Calculated properties

With HSE06, we obtain for near-interface V_O, SiO2 on Si-strained Si0.5Ge0.5(001) (interface 1, depth 0.4 Å into a-SiO2, 2 silicon neighbors) (remark: one site in one model; one charge is only metastable; this method missed its lab check) a (+2/0) charge transition level above the a-SiO2 VBM of 2.46 eV, an energy from the +2/0 transition level up to the amorphous SiO2 CBM of 5.01 eV, a +1/0 CTL relative to the Si0.5Ge0.5 VBM of -3.00 eV, a conduction band minimum of Si0.5Ge0.5 minus the (+1/0) charge transition level of 3.74 eV, a (+1/0) charge transition level above the a-SiO2 VBM of 1.01 eV and an energy from the +1/0 transition level up to the amorphous SiO2 CBM of 6.46 eV. With HSE06, we obtain for an N vacancy near the interface of SiO2 on GaN(1-100) (3.3 Å into the GaN from interface 1, at a site bonded to 4 Ga) (remark: one site in one model; a metastable level; this method missed its lab check) a (+2/+1) charge transition level above the a-SiO2 VBM of 1.43 eV and an energy from the +2/+1 transition level up to the amorphous SiO2 CBM of 6.04 eV. Calculations on C on Hf's site near the interface of amorphous HfO2 on amorphous SiO2 (0.1 Å into the amorphous SiO2 from interface 2, at a site bonded to 7 O) with HSE06 (remark: one site in one model; includes a wider rearrangement of the stack; not converged with the cell's size; this method missed its lab check) yield a (-2/-4) charge transition level above the a-SiO2 VBM of 5.22 eV and an energy from the -2/-4 transition level up to the amorphous SiO2 CBM of 2.26 eV. With HSE06, we obtain for V_Si near the nitrided SiO2/4H-SiC interface on the polar faces (6.4 Å into the 4H-SiC from interface 2, the C face, (000-1), of 4H-SiC against nitrided SiO2, at a site bonded to 4 C) (remark: one site in one model; the defect moves or rebonds away from this site; this method missed its lab check) a (+1/0) charge transition level above the a-SiO2 VBM of 4.38 eV, an energy from the +1/0 transition level up to the amorphous SiO2 CBM of 3.09 eV, a (0/-1) charge transition level above the VBM of 4H-SiC of 2.03 eV, an ε(0/-1) relative to the conduction band minimum of 4H-SiC, measured downward of 1.10 eV, a (0/-1) charge transition level above the a-SiO2 VBM of 4.38 eV and an energy from the 0/-1 transition level up to the amorphous SiO2 CBM of 3.09 eV.